Computed values

ordered Ba₀.₅Sr₀.₅Zr₀.₅Ti₀.₅O₃ [F-43m] / r2SCAN meta-GGA (remark: doubtful: it includes the strain energy of another functional's geometry) / mixing enthalpy with respect to Fm-3m BaSrTi₂O₆ and Fm-3m BaSrZr₂O₆: -2.403 meV atom⁻¹